Computed values

Crystal	Case	Theory	Remark	Net spin moment of the cell [μB]	Largest spin moment on one atom [μB]
4H-GaSe	Cd$_\text{Ga}$ center (site 2 of 4), dopant: Cd, 12.5%	DFT (LDA)	doubtful	0.003	0.002